According to DFT (r2SCAN), YSc3Ag6 (Amm2) has a mean separation ⟨d⟩ between yttrium and its 14 closest neighbors of 3.208 Å.